formula	space group	case	theory	average nearest-neighbor distance ⟨dNN⟩ [Å]	film thickness (nucleus to nucleus) [Å]	shortest interatomic distance [Å]
(11-20)-oriented rhombohedral CdHgSTe surface	R3m	d_slab = 6.6 Å	GGA-PBEsol	2.564	5.020	2.462
(110)-oriented rock-salt PbSe surface	Fm-3m	d_slab = 13.1 Å	GGA-PBE	2.907	11.01	2.888
(010)-oriented monoclinic ScInN₂ surface	C2/m	d_slab = 6.5 Å	GGA-PBE	2.136	5.030	2.039
ThGeO4	I41/a	(001) surface, 8.6 Å film	r²SCAN	1.862	7.459	1.752